## ordered Mg$_{0.25}$Cd$_{0.5}$Hg$_{0.25}$S (I$\bar{4}$2m), Be substituting for Mg (Be$_{\mathrm{Mg}}$), substitution level 1/4
r2SCAN0 results
calculated maximum gap around the Fermi energy: 3.110 eV
calculated highest occupied to lowest unoccupied eigenvalue gap: 3.110 eV

## FeTeO3F (P21/c), neutral O vacancy (site 3 of 3), 48-atom cell
HSE12 results
remark: not the ground state; doubtful
calculated maximum gap around the Fermi energy: 1.424 eV

## CsIO$_6$Ti (P312)
HSEsol results
calculated maximum gap around the Fermi energy: 3.668 eV
calculated highest occupied to lowest unoccupied eigenvalue gap: 3.668 eV

## KTiPSe$_5$ (P$\bar{1}$), neutral potassium self-interstitial, 32-atom cell
WC results
remark: doubtful
calculated maximum gap around the Fermi energy: 0.917 eV

## Zn2SnSiP4 (I-4), Pb substituting for Si, 1 in 5
HSEsol results
calculated maximum gap around the Fermi energy: 1.920 eV
calculated highest occupied to lowest unoccupied eigenvalue gap: 1.920 eV

## ordered W$_{0.75}$Mo$_{0.25}$S$_{0.5}$Se$_{1.5}$ (P$\bar{6}$m2), neutral Mo interstitial (Mo$_{\mathrm{i}}$), cell size N$_{atoms}$ = 36
HSE results
calculated maximum gap around the Fermi energy: 0.475 eV
calculated highest occupied to lowest unoccupied eigenvalue gap: 0.000 eV

## ClH$_2$LiO (Pmma), S substituting for Cl (S$_{\mathrm{Cl}}$), substitution level 1/8
MS1 results
calculated maximum gap around the Fermi energy: 3.828 eV
calculated highest occupied to lowest unoccupied eigenvalue gap: 1.451 eV

## In3Al3P5Sb (Pm), Cd substituting for In (next to 3 P and 1 Sb), 1 in 6
mBJ results
remark: doubtful
calculated maximum gap around the Fermi energy: 0.660 eV